Calculated properties

At the r2SCAN level, a pair made of a carbon atom occupying a nitrogen lattice site and a silicon atom occupying a boron lattice site in cubic boron nitride [F-43m] (charge state 0) shows a mean QTAIM charge q(B) of 3 atoms 2.0 Å from the centre of the defect of 2.12 e, a mean QTAIM charge q(N) of 3 atoms 2.1 Å from the centre of the defect of -2.26 e, a mean QTAIM charge q(N) of 5 atoms 2.7 Å from the centre of the defect of -2.19 e, a mean QTAIM charge q(N) of 3 atoms 3.2 Å from the centre of the defect of -2.20 e and a mean QTAIM charge q(B) of 2 atoms 3.3 Å from the centre of the defect of 2.20 e.

According to r2SCAN, an additional boron atom in the amorphous TaC matrix (starting positions at the largest voids, after relaxation, mean over sites) (remark: a learned potential made the glass) has an electrons lost by B at its resting site (Bader analysis) of 0.77 e, a Bader atomic volume of B in the relaxed resting position of 6.0 Å3, a local magnetic moment of B in the relaxed position of 0 μ_B and a minimum interatomic distance to B at its resting site of 1.56 Å.

According to r2SCAN, interstitial B in V2AlC [P63/mmc] (most stable site, B next to 3 Al and 3 V) has a partial charge on boron from Bader analysis of -2.64 e and a boron atomic volume V from Bader partitioning of 17.7 Å3.

According to r2SCAN, a pair made of a boron atom occupying a gallium lattice site and a zinc atom occupying a gallium lattice site in wurtzite gallium nitride (charge -1, atom: B with 4 N at 1.59 to 1.70 Å, part of the defect) has a ground-state Bader charge of B of 2.17 e.

At the r2SCAN level, amorphous Ta39Al14N47 with one Ta atom replaced by B (site average) (remark: a learned potential made the glass) shows a Bader partial charge of boron of 1.17 e, a volume enclosed by the zero-flux surfaces around B of 6.0 Å3, a magnetic moment on B of 0 μ_B and a shortest B–X distance (X = any atom) of 1.49 Å.